Task: estimate the r2SCAN meta-GGA result for ScMg3 in P63/mmc.
Answer: formation energy per atom -0.03 eV/atom

Task: estimate the DFT (PBE) result for Cs$_2$Pt$_2$Sn in Immm, #71.
Answer: formation energy per atom -0.21 eV/atom

Q: What does r2SCAN+rVV10 give for LaNi$_2$Si$_2$ in P4/nmm, #129?
A: The formation energy per atom is -0.79 eV/atom.

Task: estimate the r2SCAN meta-GGA result for orthorhombic perovskite scandium aluminate.
Answer: formation energy per atom -3.57 eV/atom

Task: estimate the r2SCAN meta-GGA result for KBiTe$_2$ in R$\bar{3}$m, #166.
Answer: formation energy per atom -0.74 eV/atom

Task: estimate the r2SCAN meta-GGA result for RaPdTl in C2/m.
Answer: formation energy per atom -0.47 eV/atom

Q: What does r2SCAN meta-GGA give for La$_8$Sb$_7$ in Fm$\bar{3}$m, #225?
A: The formation energy per atom is -1.39 eV/atom.

Task: estimate the r2SCAN+rVV10 result for CaBe$_2$As$_2$ in I4/mmm, #139.
Answer: formation energy per atom -0.69 eV/atom